Computed values

amorphous Si64Zn24Ti12 oxide | r²SCAN+rVV10 (remark: a learned potential made the glass) | mean Born charge (O) -1.76 e | mean Born charge (Si) 3.32 e | mean Born charge (Ti) 3.99 e | mean Born charge (Zn) 2.02 e